Calculated properties

At the PET-MAD-S 1.6 (machine-learned potential) level, a tetragonal ThCu2Si2(100) slab (I4/mmm, #139) (4.1 Å film) shows an E_surf of 1.67 J m-2.
According to PET-OMat-S (machine-learned potential), a wurtzite InP(10-10) slab (P6_3mc, #186) (14.3 Å film) has an E_surf of 0.51 J m-2. When InP (F-43m) is measured, the surface energy is 0.86 J/m² ((110) face, fracture surface energy).